Computed values

formula & case & functional & IAO charge on the central Ga atom [e] & charge of the departing P atom in the intrinsic atomic orbital basis [e] \\
\hline
second activated complex formed when an aqueous OH⁻ ion cleaves the gallium–phosphorus bond of the GaP model compound Ga(OH)$_2$(H$_2$O)-PH$_2$ & 1 further explicit water, etchant at 1 mol/L, hydrolysis; at this point: H transfer & ωB97M-V/SMD//B3LYP-D4 & 1.37 & -0.55 \\